Simulation summary

BaAg2SiO4 [I222] by r2SCAN => theoretical E_g 1.05 eV
Sc3TaRh12 intermetallic [P4/mmm] by r2SCAN => small-sphere absorption in water over the 400–700 nm range 13 μm²/μm³, small-sphere absorption in water over the 700–1350 nm range 2.5 μm²/μm³
C14H9Cu2N5S2 [P-1] by r²SCAN+rVV10 => mean Bader charge on copper atoms 0.71 e, mean Bader charge on carbon atoms 0.28 e, mean Bader charge on nitrogen atoms -1.35 e, mean Bader charge on hydrogen atoms 0.12 e, mean Bader charge on sulfur atoms 0.12 e
barium technetium oxide Ba3Tc2O9 [R-3m] by r2SCAN => Tc magnetic moment 0.48 μ_B
Sc3CoIr2 [P-3m1] by r2SCAN => abs(m_spin) on Co (SOC) 1.40 μ_B
C3H9Cl4SSb [C2/c] by r²SCAN+rVV10 => B/G 2.19, v_l 3.21 km s⁻¹, S-wave velocity V_S 1.71 km s⁻¹, v_m 1.91 km s⁻¹, characteristic Debye temperature Θ 235 K, lower limit of lattice thermal conductivity 0.63 W/(m K)
Ti3TaIr12 [P4/mmm] by r2SCAN => small-sphere absorption in water over the 400–700 nm range 5.5 μm²/μm³, small-sphere absorption in water over the 700–1350 nm range 4.3 μm²/μm³
Ti12NbSn3 intermetallic [Pmmm] by r2SCAN => smallest titanium–titanium separation d_min 2.50 angstrom, Ti–Nb nearest-neighbor distance 2.83 angstrom, Ti–Sn nearest-neighbor distance 2.89 angstrom
MgMnNi4 intermetallic [F-43m] by r2SCAN => manganese 3d occupation number per atom 5.6, centroid of the occupied Mn 3d PDOS (E_F = 0) -3.04 eV, nickel 3d occupation number per atom 8.9, centroid of the occupied Ni 3d PDOS (E_F = 0) -2.10 eV
YCo2In5 intermetallic [Immm] by r2SCAN => mean atomic volume 21.0 Å³/atom
La2Pd6BAs [R-3m] by r2SCAN => bare plasma frequency ω_pl 2.60 eV, square root of the mean-square Fermi velocity 3.82 ×10⁵ m/s, ρλ 30.7 ×10⁻¹⁶ Ω m², smallest principal plasma frequency 2.37 eV, maximum Drude plasma frequency 2.99 eV, ρλ along the most favorable axis 25.5 ×10⁻¹⁶ Ω m²
cesium lithium beryllium chloride CsLiBeCl4 [P2_1/m] by r²SCAN+rVV10 shifted to the HSE06 gap => static index of refraction (electronic only) 1.67, high-frequency relative permittivity 2.80, n at 589 nm 1.69, optical birefringence (λ → ∞) 0.007, birefringence Δn at 589 nm 0.007, Abbe no. 54
Ba2Pd5In4 [Fmmm] by r2SCAN => shear modulus G 24.5 GPa, Young's modulus E 65.9 GPa, Poisson's ratio ν 0.34, ρ 8.00 g/cc, bulk modulus 67.5 GPa, elastic anisotropy (universal index) 0.61
Ta3Fe7NiPt intermetallic [P3m1] by r2SCAN => platinum 5d occupation number per atom 8.9, centroid of the occupied Pt 5d PDOS (E_F = 0) -4.02 eV
C16H18CuO10 [P-1] by r²SCAN+rVV10 => second-order elastic constant C11 22.1 GPa, second-order elastic constant C12 13.1 GPa, second-order elastic constant C13 10.2 GPa, second-order elastic constant C22 36.8 GPa, second-order elastic constant C23 28.8 GPa, second-order elastic constant C33 43.5 GPa
yttrium nickel zinc phosphide Y2Ni4ZnP3 [P-4m2] by r2SCAN => Ni–P nearest-neighbor distance 2.21 angstrom, Ni–Zn nearest-neighbor distance 2.32 angstrom, Y–P nearest-neighbor distance 2.95 angstrom